Simulation summary

Ba₂Au₁₅Sn₂ (R3̄m) was studied in r2SCAN meta-GGA, where its states at the Fermi level per eV per atom of its element (Ba 5d) equals 0.44, its states at the Fermi level per eV per atom of its element (Au 5d) equals 0.088, its states at the Fermi level per eV per atom of its element (Sn 5s) equals 0.035 and its states at the Fermi level per eV per atom of its element (Sn 5p) equals 0.52. Within r2SCAN meta-GGA, La6Fe (Pnma) is found to have a states at the Fermi level per eV per atom of its element (La 5d) of 0.83, a states at the Fermi level per eV per atom of its element (La 4f) of 0.089 and a states at the Fermi level per eV per atom of its element (Fe 3d) of 0.41. TiIrSn (Pnma) was studied in r2SCAN meta-GGA, where its states at the Fermi level per eV per atom of its element (Ti 3d) equals 0.86, its states at the Fermi level per eV per atom of its element (Ir 5d) equals 0.47, its states at the Fermi level per eV per atom of its element (Sn 5s) equals 0.021 and its states at the Fermi level per eV per atom of its element (Sn 5p) equals 0.22. Mn₈Co (I4/mmm) was studied in r2SCAN meta-GGA, where its states at the Fermi level per eV per atom of its element (Mn 3d) equals 0.55 and its states at the Fermi level per eV per atom of its element (Co 3d) equals 0.24. AuSnGeAs (R3m) was studied in r²SCAN+rVV10, where its states at the Fermi level per eV per atom of its element (Au 5d) equals 0.088, its states at the Fermi level per eV per atom of its element (Sn 5s) equals 0.12, its states at the Fermi level per eV per atom of its element (Sn 5p) equals 0.53, its states at the Fermi level per eV per atom of its element (Ge 4s) equals 0.084, its states at the Fermi level per eV per atom of its element (Ge 4p) equals 0.18 and its states at the Fermi level per eV per atom of its element (As 4s) equals 0.094. K₃Mn₂O₈ (C2/m) was studied in r²SCAN+U, where its states at the Fermi level per eV per atom of its element (Mn 3d) equals 0.76 and its states at the Fermi level per eV per atom of its element (O 2p) equals 0.28. Pt₂ZnGa₄ (R3̄m) was studied in r2SCAN meta-GGA, where its states at the Fermi level per eV per atom of its element (Pt 5d) equals 0.24, its states at the Fermi level per eV per atom of its element (Zn 3d) equals 0.010, its states at the Fermi level per eV per atom of its element (Ga 4s) equals 0.071 and its states at the Fermi level per eV per atom of its element (Ga 4p) equals 0.48. Within r2SCAN meta-GGA, YPdGe (Imm2) is found to have a states at the Fermi level per eV per atom of its element (Y 4d) of 0.42, a states at the Fermi level per eV per atom of its element (Pd 4d) of 0.21, a states at the Fermi level per eV per atom of its element (Ge 4s) of 0.016 and a states at the Fermi level per eV per atom of its element (Ge 4p) of 0.38. Within r²SCAN+rVV10, Ta2Te3Se (P-6m2) is found to have a states at the Fermi level per eV per atom of its element (Ta 5d) of 0.92, a states at the Fermi level per eV per atom of its element (Te 5s) of 0.007, a states at the Fermi level per eV per atom of its element (Te 5p) of 0.15 and a states at the Fermi level per eV per atom of its element (Se 4p) of 0.12. Within r2SCAN meta-GGA, Ni₂PtCu₂Ga₂ (C2/m) is found to have a states at the Fermi level per eV per atom of its element (Ni 3d) of 0.78, a states at the Fermi level per eV per atom of its element (Pt 5d) of 0.22, a states at the Fermi level per eV per atom of its element (Cu 3d) of 0.13, a states at the Fermi level per eV per atom of its element (Ga 4s) of 0.077 and a states at the Fermi level per eV per atom of its element (Ga 4p) of 0.32. Within r2SCAN meta-GGA, Yb₈Tl₃ (P1̄) is found to have a states at the Fermi level per eV per atom of its element (Yb 5d) of 0.39, a states at the Fermi level per eV per atom of its element (Yb 4f) of 0.60, a states at the Fermi level per eV per atom of its element (Tl 6s) of 0.011 and a states at the Fermi level per eV per atom of its element (Tl 6p) of 0.32. MoAl5 (P6322) was studied in r2SCAN meta-GGA, where its states at the Fermi level per eV per atom of its element (Mo 4d) equals 0.44 and its states at the Fermi level per eV per atom of its element (Al 3p) equals 0.074. Within r2SCAN meta-GGA, ZrPd9Au2 (P4/mmm) is found to have a states at the Fermi level per eV per atom of its element (Zr 4d) of 0.28, a states at the Fermi level per eV per atom of its element (Pd 4d) of 0.80 and a states at the Fermi level per eV per atom of its element (Au 5d) of 0.15. Within r2SCAN meta-GGA, Mn₄NiIrAl₂ (P4̄m2) is found to have a states at the Fermi level per eV per atom of its element (Mn 3d) of 0.45, a states at the Fermi level per eV per atom of its element (Ni 3d) of 0.44, a states at the Fermi level per eV per atom of its element (Ir 5d) of 0.34 and a states at the Fermi level per eV per atom of its element (Al 3p) of 0.24. Ba₆PdPt₂Ag (R3) was studied in r2SCAN meta-GGA, where its states at the Fermi level per eV per atom of its element (Ba 5d) equals 0.66, its states at the Fermi level per eV per atom of its element (Pd 4d) equals 0.059, its states at the Fermi level per eV per atom of its element (Pt 5d) equals 0.066 and its states at the Fermi level per eV per atom of its element (Ag 4d) equals 0.016. Within r2SCAN meta-GGA, ordered Ag₇In₀.₅Ga₀.₅ (Amm2) is found to have a states at the Fermi level per eV per atom of its element (Ag 4d) of 0.044, a states at the Fermi level per eV per atom of its element (In 5s) of 0.13, a states at the Fermi level per eV per atom of its element (In 5p) of 0.43, a states at the Fermi level per eV per atom of its element (Ga 4s) of 0.14 and a states at the Fermi level per eV per atom of its element (Ga 4p) of 0.50. Ca₂Zn₄AlGe₃ (P4̄m2) was studied in r2SCAN meta-GGA, where its states at the Fermi level per eV per atom of its element (Ca 3d) equals 0.17, its states at the Fermi level per eV per atom of its element (Zn 3d) equals 0.011, its states at the Fermi level per eV per atom of its element (Al 3p) equals 0.26, its states at the Fermi level per eV per atom of its element (Ge 4s) equals 0.029 and its states at the Fermi level per eV per atom of its element (Ge 4p) equals 0.25. Yb₃GaC (Pm3̄m) was studied in r2SCAN meta-GGA, where its states at the Fermi level per eV per atom of its element (Yb 5d) equals 0.57, its states at the Fermi level per eV per atom of its element (Yb 4f) equals 2.41, its states at the Fermi level per eV per atom of its element (Ga 4s) equals 0.015, its states at the Fermi level per eV per atom of its element (Ga 4p) equals 1.14 and its states at the Fermi level per eV per atom of its element (C 2p) equals 0.75. Within r2SCAN meta-GGA, Au₇Zn₃ (C2/m) is found to have a states at the Fermi level per eV per atom of its element (Au 5d) of 0.080 and a states at the Fermi level per eV per atom of its element (Zn 3d) of 0.005. Within r2SCAN meta-GGA, Fe5Co3 (Cmmm) is found to have a states at the Fermi level per eV per atom of its element (Fe 3d) of 0.20 and a states at the Fermi level per eV per atom of its element (Co 3d) of 0.18. ZrPS (P4/nmm) was studied in r2SCAN meta-GGA, where its states at the Fermi level per eV per atom of its element (Zr 4d) equals 0.60, its states at the Fermi level per eV per atom of its element (P 3p) equals 0.14 and its states at the Fermi level per eV per atom of its element (S 3p) equals 0.088. Within r²SCAN+rVV10, ordered MoTe₁.₅Se₀.₅ (Pm) is found to have a states at the Fermi level per eV per atom of its element (Mo 4d) of 0.30, a states at the Fermi level per eV per atom of its element (Te 5s) of 0.002, a states at the Fermi level per eV per atom of its element (Te 5p) of 0.18 and a states at the Fermi level per eV per atom of its element (Se 4p) of 0.070. Within r2SCAN meta-GGA, SrPd2SnP (P4/nmm) is found to have a states at the Fermi level per eV per atom of its element (Sr 4d) of 0.38, a states at the Fermi level per eV per atom of its element (Pd 4d) of 0.36, a states at the Fermi level per eV per atom of its element (Sn 5s) of 0.082, a states at the Fermi level per eV per atom of its element (Sn 5p) of 0.32 and a states at the Fermi level per eV per atom of its element (P 3p) of 0.65. Within r2SCAN meta-GGA, Mg₃Ir₅Si₂ (P4/mbm) is found to have a states at the Fermi level per eV per atom of its element (Ir 5d) of 0.36 and a states at the Fermi level per eV per atom of its element (Si 3p) of 0.16.